DFT results

When an O atom (bonded to 2 Ga and 1 Zn; 2.90 Å from the defect) at an O vacancy (charge 0; the missing O was bonded to 2 Ga and 1 Zn; nearest metals Ga at 1.3 Å, Ga at 1.5 Å, Zn at 3.1 Å, Ga at 3.9 Å and In at 3.9 Å) in a-InGaZnO4 at a low density of 5.24 g/cm³ is calculated with r²SCAN (remark: not checked against measurements; a learned potential made the glass; with the core hole its sign may differ), the initial-state O 1s binding-energy shift (relative to its element's mean in the defect-free film) is 0.01 eV and the initial-state O 1s binding-energy shift (relative to the same atom without the defect) is -0.10 eV.